Computed values

formula, symmetry, case, method, result
trigonal Y3Zr2N4, "P-3m1, trigonal", "neutral vacant N site (Va_N) (site 1 of 2), pure-element reservoirs, 36-atom supercell", r2SCAN, E_form 4.33 eV
monoclinic ScRh2PtB, "P2/m, monoclinic", -, LDA, D(E) averaged from about 0.4 eV below to about 0.4 eV above E_F 0.172 states/eV per atom